First-principles data

- CaZnSi3O8 (space group P-1), interstitial Li: r2SCAN, against HSE06's band edges donor ionization energy ΔED from the conduction band edge 1.25 eV, trap depth of the deepest defect level, relative to the nearest band edge 1.25 eV
- NaNi2O4 (space group Pc): DFT (r2SCAN) crystal density 4.43 g/cm^3, E_compound − E_competing phases 7 meV atom⁻¹, cohesive energy per atom 4.37 eV per atom
- 211 MAX phase Zr2AlC: r2SCANh magnetic moment per atom 0.00 μB/atom
- InGaO2 (space group R-3m): RPA on RPBE's orbitals, for r2SCAN+rVV10's lowest face surface energy in the random phase approximation 0.66 J/m2
- Ba24Cr7TeO48 (space group Cm): DFT (r2SCAN) crystal density 4.64 g/cm^3, E_compound − E_competing phases 52 meV atom⁻¹, cohesive energy per atom 5.23 eV per atom
- Sm2Zr2O7 (space group Fd-3m): an optimally tuned hybrid (PBE-based) (remark: 4f levels left out) calculated difference between the minimum direct gap and the fundamental gap with the optimally tuned hybrid functional 0.05 eV, tuned short-range Hartree–Fock exchange fraction 25.7 %, spread of the Wannier function used for tuning 1.26 Å²
- SrPbTi2O6 (space group Amm2): r2SCAN+U magnetic moment per atom 0.00 μB/atom
- (103) SrCdGa3 surface (space group I-4m2): DFT (r2SCAN) surface formation energy 0.84 J/m2
- TlPt2Se3 (space group P-3m1), neutral selenium-site vacancy (V(Se)): r2SCAN+rVV10 vacancy-induced change in total magnetic moment 0.00 Bohr magnetons
- PbSn3Te4 (space group Pm-3m): r2SCAN+rVV10 crystal density 6.88 g/cm^3, E_compound − E_competing phases 5 meV atom⁻¹, cohesive energy per atom 3.27 eV per atom
- Ca2AgTaO6 (space group P21/m), hafnium-for-tantalum substitution (Hf(Ta)): the study of a defect in HSE06 (with r2SCAN's lattice and size correction) EC − ED (HSE06) 0.82 eV, defect acceptor ionization energy EA − EV calculated with HSE06 0.95 eV, HSE06 trap depth of the deepest defect level, relative to the nearest band edge 0.82 eV
- zinc-blende MgSe (space group F-43m): G0W0 with spin-orbit coupling calculated band gap Eg 4.51 eV; vs experimental value: band gap 4.05 eV (zinc blende, 300 K)
- (101) Ba2MgAl7 surface (space group P-4m2): r2SCAN+rVV10 surface formation energy 1.01 J/m2
- SrPrCu2Ge2 (space group P-3m1): DFT (r2SCAN) average vacancy-set energy 1.97 eV
- Cu23Al8Cl (space group P4/mmm), spin-unpolarized: DFT (r2SCAN) crystal density 7.18 g/cm^3, cohesive energy per atom 3.85 eV per atom, density of states at the Fermi level 0.251 per eV per atom
- (110) Ga2SnTe surface (space group I-42d): DFT (r2SCAN) adsorption energy of the undissociated CH4 molecule with the r²SCAN meta-GGA -0.08 eV
- Li2FeScO4 (space group I-4m2): r2SCAN+U E_form -2.62 eV per atom
- AgCuGa2O4 (space group P-6m2): DFT (r2SCAN) crystal density 6.81 g/cm^3, E_compound − E_competing phases 31 meV atom⁻¹, cohesive energy per atom 4.44 eV per atom
- HgGa4As4S (space group R3m): r2SCAN+rVV10 flatness of the Wulff construction 1
- (201) Ti3Ta2C4 surface (space group C2/m): DFT (r2SCAN) vacuum work function 3.81 eV
- PrOs2 (space group P63/mmc): DFT (r2SCAN) (remark: 4f levels left out) calculated band gap Eg 0.00 eV
- CuGaTeSe (space group I212121), cobalt-for-copper substitution (Co(Cu)): the study of a defect (r2SCAN+rVV10, against HSE06's band edges) ΔEf of the defect at midgap under optimal growth conditions for its formation 0.40 eV
- Zr6MnBi2 (space group P-62m): DFT (r2SCAN) V/N 22.7 Å³ per atom
- CuZn3InS5 (space group C2221), elements: metals: DFT (r2SCAN) formation energy of the most stable exchange antisite pair 0.28 eV
- (150) CuPtAsS2 surface (space group Cmc21): DFT (r2SCAN) surface formation energy 0.74 J/m2
- monoclinic TaNi3: DFT (r2SCAN) magnetic moment per atom 0.00 μB/atom
- orthorhombic SrSnO3 (space group Pnma): DFT (r2SCAN) ionisation energy of a hydrogen-like donor 26.1 meV, orbit radius of a donor electron in the hydrogenic model 17.1 Å, static permittivity εs in the screened Coulomb potential of a point charge 15.9
- Mg2Ti3O8 (space group P63mc), interstitial cobalt (Co(i)): the study of a defect (r2SCAN, against HSE06's band edges) ΔEf of the defect at midgap under optimal growth conditions for its formation -1.15 eV, formation energy of the interstitial with the Fermi level at midgap, referenced to the pure element -1.15 eV
- CeCoAl4 (space group Pmma): DFT (r2SCAN) V/N 17.5 Å³ per atom
- GdZnGe (space group P63/mmc): r2SCAN+rVV10 E_form -0.76 eV per atom
- TmAgTe2 (space group P-3m1): r2SCAN+rVV10 shear modulus μ 22 GPa, tensile modulus 59 GPa
- La2NiIr (space group Amm2): DFT (r2SCAN) crystal density 9.38 g/cm^3, E_compound − E_competing phases 27 meV atom⁻¹, cohesive energy per atom 5.46 eV per atom, density of states at the Fermi level 0.59 per eV per atom